Computed values

At the DFT (PBEsol) level, Hf2CuAl in Pmmm shows a bulk modulus of 124 GPa.
At the DFT (PBEsol) level, Ca4AsBiO in I4mm (remark: doubtful) shows a mean electronic relative permittivity of 9.147, a mean lattice thermal conductivity at 300 K of 2.815 W/(m K), a lattice thermal conductivity across the c axis at 300 K of 3.170 W/(m K), a lattice thermal conductivity along the c axis at 300 K of 2.103 W/(m K), a mean lattice thermal conductivity at 300 K with a single isotope of each element of 2.833 W/(m K) and a long-wavelength refractive index (mean over directions) of 3.024.
According to WC, RbScSbH in P3m1 has a calculated smallest direct gap of 1.842 eV.
According to r2SCAN meta-GGA, Cu2Ag in P4/nmm has a density of states within about 0.2 eV of the Fermi level of 0.288 states/eV per atom, a Drude plasma energy (mean over directions) of 8.176 eV, a Drude plasma energy (in the basal plane) of 8.070 eV, a Drude plasma energy (along c) of 8.383 eV, a resistivity times mean free path, ρλ (mean over directions) of 8.399 10⁻¹⁶ Ω m² and a resistivity times mean free path, ρλ (in the basal plane) of 8.657 10⁻¹⁶ Ω m².
According to SCAN, Ag2WSe4 in I-42m has a hole mass (harmonic mean over directions) of 0.684 m_e.
According to DFT (PBEsol), MgZnO2 in Cmmm (+1.5% biaxial strain in the (001) plane) has a lowest optical phonon at the zone centre (negative if imaginary) of 71.27 cm⁻¹, a mean lattice thermal conductivity at 300 K of 27.17 W/(m K) and a mean lattice thermal conductivity at 300 K with a single isotope of each element of 28.73 W/(m K).
According to r2SCAN meta-GGA, Ge3Si3C2 in Pmm2 (at 6 GPa) has a lowest optical phonon at the zone centre (negative if imaginary) of 89.57 cm⁻¹.
At the HSE06 hybrid DFT level, BaCu2Se2 in I4/mmm shows an energy of formation of -1.08 eV per atom.